Computed values

SnO2 (P6222)
functional: HSE06@PBE
calculated direct band gap: 3.801 eV
experimental value: SnO2 (rutile, P42/mnm): band gap 3.5 eV